First-principles data

DFT-r2SCAN predicts that Ga2 Ge3 Os3 (P-4n2) has a volume of 15.0 Å³/atom.
DFT-r2SCAN gives CaHf3N5 (Cmcm) (remark: the magnetic order is undecided) a net spin moment of 0.09 μ_B/atom.